* monoclinic Cu6BaSeTe6 [#3], bismuth replacing tellurium (Bi_{Te}) (site 2 of 4), 1 out of 12: PBEsol substitutional energy 0.9 eV
* TiPt2SSe5 [P3m1], I substituting for S, 1 in 4: r2SCAN (remark: doubtful: it includes the strain energy of another functional's geometry) substitutional energy 0.8 eV
* 312 MAX phase Zr3C2Sn, scandium replacing zirconium (Sc_{Zr}) (3-fold site), 1 out of 18: optB88-vdW (remark: doubtful: it includes the strain energy of another functional's geometry) substitutional energy -0.1 eV
* monoclinic SnHfS4 [#12], bismuth replacing tin (Bi_{Sn}), 1 out of 6: HSE06+D3(BJ) (remark: doubtful: it includes the strain energy of another functional's geometry) substitutional energy 1.5 eV
* CoCuIn3 [P3m1], Sn substituting for In (next to 3 Co and 3 Cu), 1 in 18: SG4 substitutional energy -0.2 eV
* PdNi4In [F-43m], Pb substituting for In, 1 in 4: r2SCAN+SOC (remark: doubtful) substitutional energy 1.3 eV
* orthorhombic CuSiO3 [#51], selenium replacing oxygen (Se_{O}) (2-fold site), 1 out of 18: optPBE-vdW (remark: not the ground state; doubtful: it includes the strain energy of another functional's geometry) substitutional energy 4.0 eV
* Ti3AlC [Pm-3m], Sc substituting for Ti, 1 in 24: r2SCAN+D3(BJ) substitutional energy 0.2 eV
* tetragonal Rh2La3C2N3 [#139], oxygen replacing carbon (O_{C}), 1 out of 10: r2SCAN substitutional energy -0.4 eV
* monoclinic GaTe [C2/m], Cl substituting for Te (site 3 of 3), 1 in 18: rVV10 (remark: doubtful) substitutional energy -0.2 eV
* hexagonal CuSc4C2Sb [#187], gallium replacing antimony (Ga_{Sb}), 1 out of 4: PET-OMAD-S (machine-learned potential) substitutional energy 0.3 eV
* 2H-AlCuO2 [#194], thallium replacing aluminum (Tl_{Al}), 1 out of 18: PET-OMat-S (machine-learned potential) substitutional energy 7.9 eV
* Sc6BSe5 [C2/m], P substituting for Se (site 3 of 3), 1 in 15: LDA (remark: doubtful: it includes the strain energy of another functional's geometry) substitutional energy 0.4 eV
* anti-CdI2-type Ta2C, gallium replacing tantalum (Ga_{Ta}), 1 out of 18: HSE06 substitutional energy 3.0 eV
* rhombohedral Sn2Mg [#155], manganese replacing magnesium (Mn_{Mg}), 1 out of 8: r2SCAN (remark: doubtful: it includes the strain energy of another functional's geometry) substitutional energy 0.5 eV
* tetragonal RhTaZr2 [#123], tungsten replacing tantalum (W_{Ta}), 1 out of 8: r2SCAN substitutional energy 0.1 eV
* triclinic Cu19Ag [#2], lithium replacing copper (Li_{Cu}) (site 9 of 10), 1 out of 38: PET-OMat-S (machine-learned potential) substitutional energy -0.2 eV
* rhombohedral TaCaAs2 [#166], silicon replacing arsenic (Si_{As}), 1 out of 14: r2SCAN+D3(BJ)-ATM+SOC (remark: doubtful: it includes the strain energy of another functional's geometry) substitutional energy 1.4 eV
* orthorhombic OsOCl2 [#71], fluorine replacing oxygen (F_{O}), 1 out of 9: rVV10 (remark: doubtful) substitutional energy 0.1 eV
* cubic Sn6GaBa2 [#225], aluminum replacing gallium (Al_{Ga}), 1 out of 4: HSE06 substitutional energy 0.2 eV
* monoclinic ordered Hf0.5Zr0.5Ga [#9], lead replacing gallium (Pb_{Ga}) (next to 2 Ga, 3 Hf and 4 Zr), 1 out of 16: PBEsol substitutional energy 1.4 eV
* orthorhombic TiBaO3 [#20], rubidium replacing barium (Rb_{Ba}) (site 2 of 2), 1 out of 6: r2SCAN+D3(BJ)-ATM substitutional energy 4.9 eV
* tetragonal SnRhIrHf [#119], tantalum replacing hafnium (Ta_{Hf}), 1 out of 8: PET-OMat-S (machine-learned potential) substitutional energy 1.4 eV
* CsCl-type CoSi [#221], gold replacing cobalt (Au_{Co}), 1 out of 16: N12 substitutional energy 3.0 eV